Q: What does DFT-HSE06 give for a W-on-Cd substitution in wurtzite CdSe (space group P63mc, #186) (remark: unreliable, as a larger cell changes the relaxation energy greatly)?
A: The mean phonon energy ħω for hole capture at q = +1 is 22 meV.

Task: estimate the transition-state theory on rev-vdW-DF2//r2SCAN+rVV10 result for the reaction MoO2Cl2 → MoO2Cl* + Cl* at a full inhibitor layer of acetylacetone (enol) (bound by Hacac → C5H7O2* + ½ H2; 2.7 per nm²) on clean copper (111) surface (1.48 nm² cell, gas at 10 Pa) (remark: not checked against measurements; from a constrained structure, not a true saddle; the adsorbed precursor is ionized, so this holds only at about one per cell; the inhibitors move aside, over an unknown barrier; the product can fall back, so it assumes a further step that takes 1 s; the top may be a constrained point on the way into the layer; with estimated vibrations).
Answer: log10 of the site-normalized net reaction rate in s⁻¹ at 250 °C, with competing channels neglected -0.8, log10 of the site-normalized net reaction rate in s⁻¹ at 400 °C, with competing channels neglected -3.5 and log10 of the site-normalized net reaction rate in s⁻¹ at 550 °C, with competing channels neglected -5.2

Task: estimate the r2SCAN+rVV10 result for Na-Al co-doped wurtzite ZnO with 16.7% Na and 16.7% Al on the cation sites (stress-free, one quasi-random Zn32Na8Al8O48 cell) (remark: not checked against measurements).
Answer: kt^2 10.2 %

Q: What does HSE06 ΔSCF on r2SCAN geometries give for a Zn atom (neighbours O at 1.96, 1.96, 1.98 and 2.08 Å; nearest metal In at 2.88 Å; 2.36 Å from the defect) at interstitial H (charge +1; as a hydroxyl; nearest metals Zn at 2.3 Å, Zn at 2.4 Å, In at 2.6 Å, In at 2.6 Å and In at 2.8 Å) in a-InGaZnO (In:Ga:Zn = 3:1:2) (remark: not checked against measurements; a learned potential made the glass; without the cell's charged background, about 0.2 eV higher per unit of positive charge)?
A: The EB(Zn 2p) − ⟨EB(Zn 2p, defect-free film)⟩ is -0.23 eV.

Task: estimate the DLPNO-CCSD(T)/CBS//B3LYP-D4 plus ωB97M-V/SMD solvation result for the aqueous reaction SiF3-NHSiH3 + HF + H3O⁺ (Si–N cleavage, silicon nitride cluster model) (3 further explicit waters, etchant at 1 mol/L, its parts already together, associative path) (remark: this method missed its lab check; the vibrations don't confirm a saddle).
Answer: first transition-state free energy with respect to infinitely separated reactants (silicon–fluorine bond formation and hydrogen transfer, 25 °C) 39.2 kJ/mol

Task: estimate the r2SCAN ΔSCF on r2SCAN+rVV10 geometries result for an O atom (bonded to C, and to 2 Mo of the surface; one of 2 alike) of intact adsorbed Mo(CO)6 on bare Mo(110) (coverage 0.89 per nm²) (remark: not checked against measurements; partly dissociated, with a bond stretched by over 18%).
Answer: core-level shift (CLS) of O 1s, after addition of the surface's pre-adsorption work function, with respect to O bound to C in the free hexacarbonylmolybdenum(0) molecule -4.00 eV, initial-state part of the O 1s shift (relative to O bonded to C in gaseous hexacarbonylmolybdenum, after adding the adsorbate-free surface's work function) -0.94 eV and final-state (screening) part of the O 1s shift (relative to O bonded to C in gaseous hexacarbonylmolybdenum, after adding the adsorbate-free surface's work function) -3.06 eV

Task: estimate the r2SCAN+rVV10 result for Pca21-phase HfO2 with scandium on 6.25% of its cation sites, 1.56% of its O sites vacant to compensate and a further 1.56% vacant without compensation (stress-free, one quasi-random Hf30Sc2O62 cell, uniform polarization reversal with oxygen crossing the cation planes, through Pbcm).
Answer: mean anion displacement relative to the cations 0.707 Å and effective charge of an anion over its travel -2.03 e

Task: estimate the rev-vdW-DF2 result for I in place of one N atom 4.8 Å below the N-terminated ε-TaN(10-11) surface.
Answer: h_I above the clean-surface top atomic plane -4.77 Å, distance of I from the ideal lattice position 0.27 Å, distance between I and the closest Ta atom 2.41 Å, distance between I and the closest N atom 2.78 Å, Bader effective charge of I -0.58 e and maximum host-atom displacement 0.59 Å

Task: estimate the PBEsol + Landauer transport result for the fcc Rh(001) / 15.6 O atoms per nm² / fcc Rh(001) junction (listed from the bottom up, close-packed rows parallel) (remark: the same calculation in r2SCAN missed its lab check on sharp joins of pure metals; an idealized interface).
Answer: specific resistance 0.584 fΩ m², average probability of electron reflection 57.9 % and area-normalized Landauer conductance 0.9916 ×10¹⁵ S/m²

Task: estimate the r2SCAN-D4/SMD//B3LYP-D4 result for the aqueous cleavage of the Si-O bond of Si(CH3)3-OH (a cluster model of a low-k organosilicate) by HF2⁻ (3 further explicit waters, etchant at 1 mol/L, direct path with no adduct) (remark: this method missed its lab check).
Answer: maximum Gibbs energy rise from the reactants or any minimum to a later transition state at 25 °C 78.5 kJ/mol and log10 of the Eyring rate constant per bond (s⁻¹) at 25 °C and 1 M etchant -1.0

Q: What does r2SCAN+rVV10 give for CF4 adsorbed on Si0.5Ge0.5(100)-(2×1), with one H on each dimer atom (coverage 0.82 per nm², intact) (remark: one random arrangement of the alloy)?
A: The closest-contact distance between adsorbate F and surface Ge atoms not bonded to each other is 3.48 Å and the largest C-F bond length change, adsorbed minus free molecule is 0.004 Å.

Task: estimate the r2SCAN with semicore states result for a Zn atom (bonded to 4 O at 1.92 to 2.08 Å) in a-InGaZnO (In:Ga:Zn = 1:2:1) (defect-free, quenched sample 4) (remark: such values missed their lab check; a learned potential made the glass).
Answer: ⁶⁷Zn quadrupole coupling C_Q (eQV_zz/h) -17.0 MHz